Computed values

* single Si adatom on the Ti(0001) surface: PBEsol (remark: not checked against measurements; the program warned about an electronic state) energy of adsorption from the free atom (negative for stable adsorption) -5.483 eV
* a single Ru adatom on Co(0001): r2SCAN+rVV10 (remark: this method missed its lab check on metal adatoms) energy of adsorption from the free atom (negative for stable adsorption) -4.922 eV
* single Mo adatom on W(110) with 0.25 ML Cu substituted into the top layer: RPBE (remark: the same calculation in r2SCAN+rVV10 missed its lab check on metal adatoms; the added element's arrangement is assumed) energy of adsorption from the free atom (negative for stable adsorption) -4.993 eV
* single Mn adatom on the Ru(0001) surface: PBEsol (remark: the same calculation in r2SCAN+rVV10 missed its lab check on metal adatoms) energy of adsorption from the free atom (negative for stable adsorption) -3.986 eV
* isolated molybdenum adatom on the (111) surface of iridium subjected to 1.5% tensile biaxial strain: PBEsol (remark: the same calculation in r2SCAN+rVV10 missed its lab check on metal adatoms) energy of adsorption from the free atom (negative for stable adsorption) -6.079 eV
* individual H adatom on the bare Ta-terminated (0001) face of θ-phase TaN: r2SCAN+rVV10 (remark: not checked against measurements; the program warned about an electronic state; the slab's magnetism may be an artefact) energy of adsorption from the free atom (negative for stable adsorption) -3.803 eV
* a single W adatom on one layer of pseudomorphic Ta on Mo(110): RPBE (remark: the same calculation in r2SCAN+rVV10 missed its lab check on metal adatoms; the added element's arrangement is assumed) energy of adsorption from the free atom (negative for stable adsorption) -5.503 eV
* a single F adatom on Cu(110): PBEsol (remark: not checked against measurements) energy of adsorption from the free atom (negative for stable adsorption) -4.468 eV
* a single H adatom on Rh(111): r2SCAN+rVV10 (remark: not checked against measurements; the slab's magnetism may be an artefact) energy of adsorption from the free atom (negative for stable adsorption) -2.954 eV
* single Pd adatom on the Ta(110) surface: RPBE (remark: the same calculation in r2SCAN+rVV10 missed its lab check on metal adatoms) energy of adsorption from the free atom (negative for stable adsorption) -4.389 eV
* a single Ag adatom on bare α-Al2O3(0001): PBEsol (remark: the same calculation in r2SCAN+rVV10 missed its lab check on metal adatoms) energy of adsorption from the free atom (negative for stable adsorption) -0.681 eV
* single Pt adatom on the Ag(111) surface: RPBE (remark: the same calculation in r2SCAN+rVV10 missed its lab check on metal adatoms) energy of adsorption from the free atom (negative for stable adsorption) -3.191 eV